Simulation summary

Crystal, Symmetry, Theory, ΔHf [eV per atom], measured
Ba3Ce2O7, I4/mmm, r2SCAN meta-GGA, -3.3, -
triclinic CrBi₇Sb₂₄S₄₈, No. 1, r²SCAN+rVV10, -0.3, -
monoclinic Bi₁₆Al₃₁CoSb₁₆, No. 5, r²SCAN+rVV10, -0.1, -
orthorhombic Pa₂LaO₆, No. 71, HSE06 hybrid DFT, -3.8, -
monoclinic Co₂Fe₅, No. 12, r2SCAN meta-GGA, -0.1, -
monoclinic Hf₃C₂O, No. 12, r2SCAN meta-GGA, -1.7, -
monoclinic Zn₁₆O₁₅Se, No. 8, r2SCAN meta-GGA, -1.6, -
orthorhombic Fe₂TiO₅ (iron(III) titanate), No. 63, r2SCAN meta-GGA, -2.3, "formation enthalpy = -1753.5 kJ/mol (pseudobrookite, 298 K)"
monoclinic TiNb₂O₇ (titanium niobate), No. 8, HSE06 hybrid DFT, -2.9, -
monoclinic ThTe₂Br₂, No. 12, r²SCAN+rVV10, -1.4, -
hexagonal Ni₃ScGe₂, No. 194, r2SCAN meta-GGA, -0.5, -
monoclinic Al₂BeSiN₄, No. 7, r2SCAN meta-GGA, -1.5, -